First-principles data

CaICl2 (space group P-1) | r²SCAN+rVV10 | hole density-of-states effective mass 5.0 mₑ | valence band effective density of states Nv at 300 K 2.8e+20 per cm³ | energy separation between the two highest valence bands 0.41 eV
HfGeTe4 (space group Cmc21) | r²SCAN+rVV10 | hole density-of-states effective mass 0.51 mₑ | valence band effective density of states Nv at 300 K 9.1e+18 per cm³ | energy separation between the two highest valence bands 0.20 eV
carbon (space group Immm) | r²SCAN+rVV10 | hole density-of-states effective mass 1.0 mₑ | valence band effective density of states Nv at 300 K 2.6e+19 per cm³ | energy separation between the two highest valence bands 0.02 eV
C16H6O8Pb2 (space group C2/m) | r²SCAN+rVV10 | hole density-of-states effective mass 3.7 mₑ | valence band effective density of states Nv at 300 K 1.8e+20 per cm³ | energy separation between the two highest valence bands 0.48 eV